Calculated properties

Formula; Space group; Method; Total magnetic moment per atom [Bohr magnetons per atom]
Sc5PdGe2; Cmcm; r2SCAN; 0.0
CdVO3Cl; Pnma; r²SCAN+rVV10; 0.0